DFT results

## Co1.5Ni0.5B (I4/mcm, #140), random alloy
r2SCAN results
mean sizes of spin moments in atomic spheres (Co): 1.42 μB
mean sizes of spin moments in atomic spheres (Ni): 0.31 μB
mean sizes of spin moments in atomic spheres (B): 0.06 μB

## Ti3.75Mn1.25Ge3 (P63/mcm), random alloy
r2SCAN results
mean sizes of spin moments in atomic spheres (Mn): 3.47 μB
mean sizes of spin moments in atomic spheres (Ti): 0.14 μB

## V5S3Se (I4/m, #87), random alloy
r2SCAN results
mean sizes of spin moments in atomic spheres (V): 1.82 μB

## Co2MnGe0.25Ga0.75 (Fm-3m, #225), random alloy
r2SCAN results
mean sizes of spin moments in atomic spheres (Co): 0.90 μB
mean sizes of spin moments in atomic spheres (Mn): 2.99 μB
mean sizes of spin moments in atomic spheres (Ga): 0.08 μB
mean sizes of spin moments in atomic spheres (Ge): 0.05 μB

## Lu2Ru1.75Sn0.25O7 (Fd-3m, #227), random alloy
r2SCAN results
mean sizes of spin moments in atomic spheres (Ru): 1.18 μB

## Fe0.75Pb0.25Pt3 (Pm-3m, #221), random alloy
r2SCAN results
mean sizes of spin moments in atomic spheres (Fe): 3.64 μB
mean sizes of spin moments in atomic spheres (Pt): 0.11 μB

## ZnCr0.5Fe1.5O4 (Fd-3m), random alloy
r²SCAN+U results
mean sizes of spin moments in atomic spheres (Fe): 4.01 μB
mean sizes of spin moments in atomic spheres (Cr): 2.44 μB
mean sizes of spin moments in atomic spheres (O): 0.15 μB

## Ti5SeTe3 (I4/m, #87), random alloy
r2SCAN results
mean sizes of spin moments in atomic spheres (Ti): 0.96 μB

## Ca0.25Ce0.75Rh2 (Fd-3m), random alloy
r2SCAN results
mean sizes of spin moments in atomic spheres (Ce): 0.70 μB

## BaNb0.25Ti0.75O3 (Pm-3m, #221), random alloy
r2SCAN results
mean sizes of spin moments in atomic spheres (Ti): 0.05 μB

## Sr2V0.25Rh0.75O4 (I4/mmm, #139), random alloy
r²SCAN+U results
mean sizes of spin moments in atomic spheres (Rh): 0.35 μB

## CaNi0.75Fe0.25Si2O6 (C2/c, #15), random alloy
r²SCAN+U results
mean sizes of spin moments in atomic spheres (Fe): 3.46 μB
mean sizes of spin moments in atomic spheres (Ni): 1.73 μB

## Hf0.875Mo0.125O2 (P2_1/c, #14), random alloy
r2SCAN results
mean sizes of spin moments in atomic spheres (Mo): 1.06 μB

## Bi2Fe0.5Al3.5O9 (Pbam, #55), random alloy
r²SCAN+U results
mean sizes of spin moments in atomic spheres (Fe): 3.84 μB

## Cu2Cd0.75Mn0.25GeS4 (Pmn2_1, #31), random alloy
r2SCAN results
mean sizes of spin moments in atomic spheres (Mn): 4.18 μB

## Ta0.5Cr0.5Si2 (P6_222, #180), random alloy
r2SCAN results
mean sizes of spin moments in atomic spheres (Cr): 0.44 μB

## Ta2.875Ru0.125N5 (Cmcm, #63), random alloy
r2SCAN results
mean sizes of spin moments in atomic spheres (Ru): 1.39 μB

## ZnVAlO4 (I4_1/amd, #141), random alloy
r²SCAN+U results
mean sizes of spin moments in atomic spheres (V): 1.51 μB

## Cr0.25Ta0.75B2 (P6/mmm, #191), random alloy
r2SCAN results
mean sizes of spin moments in atomic spheres (Cr): 2.54 μB

## B0.933Cr0.067As (F-43m, #216), random alloy
r2SCAN results
mean sizes of spin moments in atomic spheres (Cr): 2.65 μB

## GdTi0.5Ga0.5O3 (Pnma), random alloy
r²SCAN+U results
mean sizes of spin moments in atomic spheres (Gd): 6.84 μB
mean sizes of spin moments in atomic spheres (Ti): 0.66 μB

## CaNiCoGe2 (I4/mmm, #139), random alloy
r2SCAN results
mean sizes of spin moments in atomic spheres (Co): 0.99 μB
mean sizes of spin moments in atomic spheres (Ni): 0.11 μB

## Mg0.625Cu0.375WO4 (P2/c, #13), random alloy
r2SCAN results
mean sizes of spin moments in atomic spheres (Cu): 0.70 μB

## CuW0.375Mo0.625O4 (P-1, #2), random alloy
r2SCAN results
mean sizes of spin moments in atomic spheres (Cu): 0.66 μB

## CaVRhO4 (P2_1/c, #14), random alloy
r²SCAN+U results
mean sizes of spin moments in atomic spheres (V): 1.49 μB

## Sr0.167Ba1.833Ti6O13 (C2/m, #12), random alloy
r²SCAN+U results
mean sizes of spin moments in atomic spheres (Ti): 0.16 μB

## Cu0.267Pd0.733RhO2 (R-3m, #166), random alloy
r2SCAN results
mean sizes of spin moments in atomic spheres (Cu): 0.07 μB

## Co0.25Mg0.75F2 (P4_2/mnm, #136), random alloy
r²SCAN+U results
mean sizes of spin moments in atomic spheres (Co): 2.64 μB

## Nb0.5Cr0.5Si2 (P6222), random alloy
r2SCAN results
mean sizes of spin moments in atomic spheres (Cr): 0.51 μB

## Gd3Nb0.2Sb0.8O7 (Cmcm), random alloy
r2SCAN results
mean sizes of spin moments in atomic spheres (Gd): 6.85 μB

## Ti0.25Hf0.75CuSn (P6_3mc, #186), random alloy
r2SCAN results
mean sizes of spin moments in atomic spheres (Ti): 0.21 μB

## Ni1.25Mg0.75GeO4 (Fd-3m, #227), random alloy
r²SCAN+U results
mean sizes of spin moments in atomic spheres (Ni): 1.70 μB